harmonic transition-state theory on RPBE//rev-vdW-DF2 run on reaction Ru(C2H5)Cp(CO)2* → Ru(cyclo[CCHCHCHCH])(C2H5)(CO)2* + H* on Ru(0001) precovered with 10.1 O per nm², lateral cell area: 1.59 nm² (remark: any barrier to entering the layer is left out; may be too fast, as any rise to the separated fragments isn't counted) finished: common logarithm of the reaction probability per surface collision from the gas phase at 300 °C, layer blocking not included = -21.4